Computed values

We ran r2SCAN meta-GGA on Ba$_{3}$Ca$_{2}$Au$_{4}$ (C2/m) and found that its C44 is 9.1 GPa, its C55 is 5.9 GPa, its C66 is 14.3 GPa, its C15 is 10.4 GPa, its C25 is 4.4 GPa and its C35 is 4.2 GPa.